Calculated properties

Crystal  Case  Theory  Remark  Result
polar orthorhombic (Pca21) HfO2 with Ca on 3.12% of the cation sites and compensating vacancies on 1.56% of the O sites  clamped to the polar phase's (111) plane at -3% biaxial strain, in its own lowest orientation, one quasi-random Hf31CaO63 cell  r²SCAN+rVV10  -  average AIM (Bader) charge of Ca 1.57 e; average AIM (Bader) charge of Hf 2.72 e; average AIM (Bader) charge of O -1.36 e
t-ZrO2:Ca (P42/nmc) with 3.12% Ca on the cation sublattice and 1.56% charge-compensating V_O on the O sublattice  in-plane lattice fixed to the polar phase's (111) plane at +3% biaxial strain, most stable orientation of this phase, one Zr31CaO63 special quasirandom structure  r²SCAN+rVV10  the tetragonal cell is distorted, and is tetragonal only on average  average AIM (Bader) charge of Ca 1.59 e; average AIM (Bader) charge of Zr 2.69 e; average AIM (Bader) charge of O -1.35 e
t-Hf0.5Zr0.5O2:Ca (P42/nmc) with 3.12% Ca on the cation sublattice and 1.56% charge-compensating V_O on the O sublattice  in-plane lattice fixed to the polar phase's (111) plane at -3% biaxial strain, most stable orientation of this phase, one Zr16Hf15CaO63 special quasirandom structure  r²SCAN+rVV10  the tetragonal cell is distorted, and is tetragonal only on average  average AIM (Bader) charge of Ca 1.59 e; average AIM (Bader) charge of Hf 2.72 e; average AIM (Bader) charge of Zr 2.68 e; average AIM (Bader) charge of O -1.35 e